1. 1T'-TaTe2 in C2/m: r2SCAN+rVV10 E_f -0.43 eV atom⁻¹
2. lanthanum niobium oxide (LaNbO4) in I41/a: r2SCAN E_f -3.42 eV atom⁻¹
3. Hg2CdZnS4 in I-42m: r2SCAN E_f -0.54 eV atom⁻¹
4. La2TaO5(OH) in P21/c: HSE06 E_f -3.09 eV atom⁻¹
5. strontium tin selenide (Sr2SnSe3) in P-3m1: r2SCAN E_f -1.69 eV atom⁻¹
6. Ag6AuSc5(SeO4)12 in C2/m: r2SCAN E_f -1.16 eV atom⁻¹
7. Na9Ti3AlAs8 in P1: r2SCAN+rVV10 E_f -0.69 eV atom⁻¹
8. ZnB6N6 in Cm: r2SCAN E_f -1.18 eV atom⁻¹
9. zirconium selenide (ZrSe3) in P21/m: optB86b-vdW E_f -1.10 eV atom⁻¹
10. tantalum selenide (Ta4Se9) in R3m: r2SCAN+rVV10 E_f -0.76 eV atom⁻¹
11. lithium indium oxide (Li3InO3) in R-3: r2SCAN+rVV10 E_f -1.98 eV atom⁻¹
12. K2ZnZrSe3S in Cm: r2SCAN+rVV10 E_f -1.41 eV atom⁻¹